First-principles data

compound & space group & case & functional & remark & static relative permittivity \\
\hline
Cl5Cs4Tl & I4, tetragonal & +1.2% strain applied along the [100] axis & DFT (r2SCAN) & - & 8.4 \\
F6MgSi & Fm-3m, cubic & - & DFT-PBEsol & - & 4.3 \\
BeMg3S4 & P-43m, cubic & - & r²SCAN+D4 & - & 6.8 \\
BaBiCaF & P4/nmm, tetragonal & - & DFT-PBEsol & doubtful & 17.4 \\
Ti4Pt4In2BiSb & I-4 & - & DFT (r2SCAN) & doubtful & 25.9 \\
Ba3Ca3S5Se & Cm, monoclinic & - & DFT-PBEsol & - & 13.5 \\
BaP2S8Ti & P-3, trigonal & - & DFT (r2SCAN) & doubtful & 25.5 \\
BaCaO6Pt2 & Amm2, orthorhombic & - & DFT-PBEsol & doubtful & 15.1 \\